Within TASK, Li₃PSO₃ (space group Cm) (remark: doubtful) is found to have a hole eff. mass (directional harmonic avg.) of 2.177 m₀.
Sc₂In₃GaN₆ (space group C2/m) was studied in HSE06, where its calculated minimum direct band gap equals 1.699 eV.